Calculated properties

Q: What does r²SCAN give for orthorhombic Zr<sub>5</sub>CuAl<sub>2</sub> (Pbam, No. 55)?
A: The spectral width of the indefinite-permittivity range is 0.00 eV and the mean imaginary dielectric constant ε₂ due to interband transitions at wavelengths of 800 to 2500 nm is 43.

Q: What does r²SCAN give for Y2Cu3Sn6 (I4mm)?
A: The spectral width of the indefinite-permittivity range is 0.00 eV and the mean imaginary dielectric constant ε₂ due to interband transitions at wavelengths of 800 to 2500 nm is 42.

Q: What does r²SCAN give for rhombohedral Sc<sub>8</sub>AsSe<sub>3</sub>S<sub>4</sub> (R-3m, No. 166)?
A: The spectral width of the indefinite-permittivity range is 0.00 eV and the mean imaginary dielectric constant ε₂ due to interband transitions at wavelengths of 800 to 2500 nm is 18.

Task: estimate the r²SCAN result for orthorhombic Ca<sub>5</sub>LaPt<sub>6</sub> (Cmmm, No. 65).
Answer: spectral width of the indefinite-permittivity range 0.00 eV and mean imaginary dielectric constant ε₂ due to interband transitions at wavelengths of 800 to 2500 nm 35

Task: estimate the r²SCAN result for monoclinic Y<sub>6</sub>C<sub>2</sub>Te<sub>3</sub>S (C2/m, No. 12).
Answer: spectral width of the indefinite-permittivity range 0.44 eV and mean imaginary dielectric constant ε₂ due to interband transitions at wavelengths of 800 to 2500 nm 1.0

Task: estimate the r²SCAN result for tetragonal Ta<sub>4</sub>Nb<sub>3</sub>Mo (P4/mmm, No. 123).
Answer: spectral width of the indefinite-permittivity range 0.00 eV and mean imaginary dielectric constant ε₂ due to interband transitions at wavelengths of 800 to 2500 nm 16

Q: What does r²SCAN give for tetragonal Ni<sub>6</sub>GaAl (P4/mmm, No. 123)?
A: The spectral width of the indefinite-permittivity range is 0.00 eV and the mean imaginary dielectric constant ε₂ due to interband transitions at wavelengths of 800 to 2500 nm is 50.

Q: What does r²SCAN give for orthorhombic Hf<sub>3</sub>Zr<sub>3</sub>Sn<sub>2</sub> (Pmmm, No. 47)?
A: The spectral width of the indefinite-permittivity range is 0.00 eV and the mean imaginary dielectric constant ε₂ due to interband transitions at wavelengths of 800 to 2500 nm is 45.

Q: What does r2SCAN+rVV10 give for Ca2YMgTe4 (P2/m)?
A: The spectral width of the indefinite-permittivity range is 0.00 eV and the mean imaginary dielectric constant ε₂ due to interband transitions at wavelengths of 800 to 2500 nm is 2.8.

Task: estimate the r2SCAN+rVV10 result for orthorhombic Y<sub>9</sub>C<sub>4</sub>OI<sub>8</sub> (Pmmn, No. 59).
Answer: spectral width of the indefinite-permittivity range 0.30 eV and mean imaginary dielectric constant ε₂ due to interband transitions at wavelengths of 800 to 2500 nm 1.5

Q: What does r²SCAN give for Mg5NiZn4 (P4/mmm)?
A: The spectral width of the indefinite-permittivity range is 0.00 eV and the mean imaginary dielectric constant ε₂ due to interband transitions at wavelengths of 800 to 2500 nm is 68.

Task: estimate the r²SCAN result for SrAg2GaGe (I4mm).
Answer: spectral width of the indefinite-permittivity range 0.00 eV and mean imaginary dielectric constant ε₂ due to interband transitions at wavelengths of 800 to 2500 nm 17

Q: What does r²SCAN give for tetragonal CaAu<sub>2</sub>GaAl (I-4m2, No. 119)?
A: The spectral width of the indefinite-permittivity range is 0.00 eV and the mean imaginary dielectric constant ε₂ due to interband transitions at wavelengths of 800 to 2500 nm is 28.

Q: What does r²SCAN give for La3Ir7Ge2 (R-3m)?
A: The spectral width of the indefinite-permittivity range is 0.00 eV and the mean imaginary dielectric constant ε₂ due to interband transitions at wavelengths of 800 to 2500 nm is 53.

Task: estimate the r²SCAN result for orthorhombic Zr<sub>2</sub>Rh<sub>3</sub>Ir<sub>3</sub> (Pmmm, No. 47).
Answer: spectral width of the indefinite-permittivity range 0.00 eV and mean imaginary dielectric constant ε₂ due to interband transitions at wavelengths of 800 to 2500 nm 40

Q: What does r²SCAN give for tetragonal Y<sub>2</sub>Pt<sub>4</sub>Al<sub>3</sub>Si (P-4m2, No. 115)?
A: The spectral width of the indefinite-permittivity range is 0.00 eV and the mean imaginary dielectric constant ε₂ due to interband transitions at wavelengths of 800 to 2500 nm is 45.